First-principles data

* rubidium gadolinium copper telluride (RbGdCuTe3) (Cmcm): r²SCAN+rVV10 formation energy -1.06 eV per atom
* Y-Pt-Au compound YPt2Au (I4/mmm): DFT (r2SCAN) volume 18.1 Å³ per atom
* Ca7Bi3O2 (Cmmm): r²SCAN+rVV10 resistivity times mean free path along worst axis 279 ×10⁻¹⁶ Ω m²
* Ho-Mn compound HoMn2 (Fd-3m): DFT (r2SCAN) nearest neighbours (Mn–Mn) 2.75 Å, nearest neighbours (Ho–Mn) 3.23 Å